First-principles data

| formula | symmetry | functional | result |
|---|---|---|---|
| Li2CuVO4 | Pmn21 | r2SCAN+U | heat of formation -2.10 eV atom⁻¹ |
| MnSc2HfSe6 | Fdd2, #43 | r2SCAN+rVV10 | magnetic moment per atom 0.00 μB/atom |
| MnRuSi | P-62m, #189 | r2SCAN | mass per unit volume 7.58 g/cm³; energy relative to competing phases -30 meV/atom; cohesive energy 5.29 eV atom⁻¹; Fermi-level density of states 0.27 per eV per atom |
| NbCo3P2 | Pm, #6 | r2SCAN+rVV10 | magnetic moment per atom 0.39 μB/atom |